{"compound": "Cs2PoF6", "space_group": "P-3m1", "method": "r2SCAN", "zz component of the F electric-field-gradient tensor in its principal axis system [×10²¹ V/m²]": 7.42, "F-site field-gradient asymmetry parameter": 0.07}
{"compound": "AgIrRb2H6", "space_group": "P-3m1", "method": "r2SCAN", "zz component of the Rb electric-field-gradient tensor in its principal axis system [×10²¹ V/m²]": 5.46, "Rb-site field-gradient asymmetry parameter": 0.00, "magnitude of CQ(Rb) [MHz]": 17.6, "highest-frequency Rb NQR line [MHz]": 8.81, "zz component of the Ag electric-field-gradient tensor in its principal axis system [×10²¹ V/m²]": -22.8, "Ag-site field-gradient asymmetry parameter": 0.00}
{"compound": "KBaIrH6", "space_group": "F-43m", "method": "r2SCAN", "zz component of the K electric-field-gradient tensor in its principal axis system [×10²¹ V/m²]": 0.00, "zz component of the Ba electric-field-gradient tensor in its principal axis system [×10²¹ V/m²]": 0.00, "zz component of the Ir electric-field-gradient tensor in its principal axis system [×10²¹ V/m²]": 0.00, "zz component of the H electric-field-gradient tensor in its principal axis system [×10²¹ V/m²]": 1.17, "H-site field-gradient asymmetry parameter": 0.09, "magnitude of CQ(H) [MHz]": 0.081}
{"compound": "Cd6NaF12", "space_group": "R-3", "method": "r2SCAN", "zz component of the Na electric-field-gradient tensor in its principal axis system [×10²¹ V/m²]": 1.30, "Na-site field-gradient asymmetry parameter": 0.00, "magnitude of CQ(Na) [MHz]": 3.26, "highest-frequency Na NQR line [MHz]": 1.63, "zz component of the Cd electric-field-gradient tensor in its principal axis system [×10²¹ V/m²]": 2.44, "Cd-site field-gradient asymmetry parameter": 0.72}
{"compound": "PtOCl3", "space_group": "P2/c", "method": "r2SCAN+rVV10", "zz component of the O electric-field-gradient tensor in its principal axis system [×10²¹ V/m²]": -24.2, "O-site field-gradient asymmetry parameter": 0.81, "magnitude of CQ(O) [MHz]": 15.0, "highest-frequency O NQR line [MHz]": 4.09}
{"compound": "In2BaO4", "space_group": "P21/m", "method": "r2SCAN", "zz component of the Ba electric-field-gradient tensor in its principal axis system [×10²¹ V/m²]": -5.58, "Ba-site field-gradient asymmetry parameter": 0.82, "magnitude of CQ(Ba) [MHz]": 31.9, "highest-frequency Ba NQR line [MHz]": 17.6}
{"compound": "VInScCl6", "space_group": "P-31c", "method": "r2SCAN+U+rVV10", "zz component of the Sc electric-field-gradient tensor in its principal axis system [×10²¹ V/m²]": 0.048, "Sc-site field-gradient asymmetry parameter": 0.00, "magnitude of CQ(Sc) [MHz]": 0.255, "highest-frequency Sc NQR line [MHz]": 0.055, "zz component of the In electric-field-gradient tensor in its principal axis system [×10²¹ V/m²]": -2.40, "In-site field-gradient asymmetry parameter": 0.00}
{"compound": "TiNa6Cl8", "space_group": "R-3m", "method": "r2SCAN+U", "zz component of the Ti electric-field-gradient tensor in its principal axis system [×10²¹ V/m²]": 4.68, "Ti-site field-gradient asymmetry parameter": 0.00, "magnitude of CQ(Ti) [MHz]": 28.0, "highest-frequency Ti NQR line [MHz]": 5.99}